Calculated properties

MoZnInF6 (P312), neutral Zn interstitial, 27-atom cell; RS-DDH; computed largest spacing between adjacent energy levels near the Fermi level: 3.943 eV; computed energy separation between the highest filled and lowest empty states: 3.943 eV; net spin magnetisation per cell: 9 Bohr magnetons; highest spin moment of any atom: 1.991 Bohr magnetons